| compound | symmetry | functional | remark | ΔE(O*) − ΔE(CO*) computed with r2SCAN [eV] |
|---|---|---|---|---|
| TiPd8 | I4/mmm | r2SCAN | +1.82 eV on another face | 2.64 |